Computed values

## LaMnSi [P4/nmm], (100) surface, 10.0 Å film
MACE-MPA-0 (machine-learned potential) results
specific surface energy: 0.96 J/m^2

## Pt2GeSi [P21/m], (010) surface, 3.6 Å film
GGA-PBEsol results
specific surface energy: 1.16 J/m^2